Computed values

| formula | symmetry | system | theory | remark | result |
|---|---|---|---|---|---|
| (10-10)-oriented Bi2Cs5Cu surface | R-3m | film 9.3 angstroms in thickness | r²SCAN | - | work function 1.95 eV |
| CoLaNaO6W | P21/m | neutral Co vacancy, 40-atom simulation cell, with respect to the elemental phases | PBEsol | doubtful | formation energy 0.92 eV |
| Ge3Sb2Se3Te3 | P1 | - | HLE17 | doubtful: the average over energy may be far from the value at the Fermi level itself, and can even change the other way | density of states within about 0.4 eV of the Fermi level 0.286 states/eV per atom |
| Al4InN8Sc3 | Pm | - | HSE06 | - | formation energy -1.35 eV per atom |
| C2Cr3Mo3N10W6 | Cm | - | HSE06 | - | theoretical band gap 0.00 eV |
| NbPd6Cu | P4/mmm | neutral Cu-on-Pd antisite (next to 4 Cu and 8 Pd), 32-atom cell | OFR2 | - | density of states within about 0.4 eV of the Fermi level 0.706 states/eV per atom |
| Fe5Rh | C2/m | - | HSE06 | doubtful: it includes the strain energy of another functional's geometry | formation energy -0.20 eV per atom |
| Hf6GeAs2 | P-62m | (10-10) surface, 18.7 Å film | r²SCAN | - | work function 3.89 eV |
| Rh5Sr2Zn5 | Pmmm | - | PBEsol | - | density of states within about 0.4 eV of the Fermi level 0.632 states/eV per atom |
| BaSr2Zn | P4/mmm | (110) surface, 8.4 Å film | SOGGA | doubtful | density of states within about 0.2 eV of the Fermi level 1.198 states/eV per atom |
| GeS3Sc6Se2 | C2/m | - | HSE06 | - | density of states within about 0.4 eV of the Fermi level 0.358 states/eV per atom |
| Au2Se4SnSr | I222 | - | HSE06 | - | theoretical smallest direct gap 1.059 eV |